{"compound": "fcc Cu(100) with one adsorbed Cu atom per cell", "system": "102 Å² surface cell", "method": "PBEsol + Boltzmann transport", "remark": "the same calculation in r2SCAN missed its lab check", "diffuseness 1 - p of electron scattering (share of drift momentum lost, 0 if specular)": 0.149, "added resistivity times thickness per surface of a thick film [μΩ cm nm]": 1.71, "diffuse-scattering cross-section per defect [Å²]": 14.6, "rise in resistivity times thickness over the clean surface's, scaled to one defect per nm² [μΩ cm nm]": 1.68}